DFT results

Ga4Sb3As (P-43m, No. 215) by HSE06 → calculated energy gap 0.47 eV [measured: GaAs0.25Sb0.75 (alloy, F-43m): band gap 0.68 eV (polycrystal, 300 K, optical)]
Ag2CuAsS4 (I-4, No. 82) by an independent-particle absorption spectrum (r²SCAN, shifted to HSE06's gap) → calculated absorption onset relative to the band gap 0.02 eV
ilmenite-type MgGeO3 (R-3, No. 148) by HSE06 → largest eigenvalue of the κl tensor at 300 K (HSE06 + BTE) 17.58 W m-1 K-1, κL enhancement of the isotopically pure crystal over natural abundance at 300 K in HSE06 2.6 %
MnCo3Ge2 (P-3m1, No. 164) by r²SCAN → maximum local magnetic moment 3.29 μ_B, magnetization 1.01 T, magnitude of the spin polarization at the Fermi level 57 %, ferromagnetic stabilization energy relative to the lowest competing magnetic order 58 meV per magnetic atom
rutile SnO2 (P42/mnm, No. 136) by r²SCAN+rVV10 → calculated energy gap 1.82 eV [measured: band gap 3.62 eV (300 K)]
Al4SbAs3 (P-43m) by HSEsol → ion-clamped dielectric constant 8.77, frequency of the lowest-lying optic mode at the zone centre 87 cm-1, highest optical phonon frequency for q → 0 including the nonanalytic term 398 cm-1
CaBeTe2(103) slab (I-42d, No. 122) by r²SCAN (remark: perhaps lowered by a distortion) → surface energy γ 0.33 J m-2
SrTi4O9 (Pmmn, No. 59) by r²SCAN → total magnetic moment per atom 0.00 μB/atom
La4GeS3 (I4/mmm, No. 139) by r²SCAN → G-modulus 44 GPa, E 110 GPa
Nb4V2Si5 (Ibam, No. 72) by PBEsol → logarithmic average phonon frequency ω_log 23.3 meV, λL (clean limit) 93 nm, clean-limit coherence length 73 nm, superconducting gap variation over the Fermi surface 48 %, λ × mean-squared phonon energy 404 meV²
BaCu3As2 (C2/m) by r²SCAN → total magnetic moment per atom 0.00 μB/atom
Lu2WO6 (P42/mnm, No. 136) by r²SCAN → total magnetic moment per atom 0.00 μB/atom
Mg4TeSe3 (R3m) by phonons at Γ and the response to a field (r²SCAN+rVV10) → static dielectric constant εs (AMSET input) 6.9, effective polar optical phonon energy 40 meV
SmAgSe2 (P-421m) by r²SCAN → κL along the highest-κ direction at 300 K (r2SCAN, BTE) 1.24 W m-1 K-1
Cu2ZnB2O6 (P21/c, No. 14) by r²SCAN+U → compression modulus 87 GPa
ZnHfN2 (Pna21, No. 33) by r²SCAN → compression modulus 152 GPa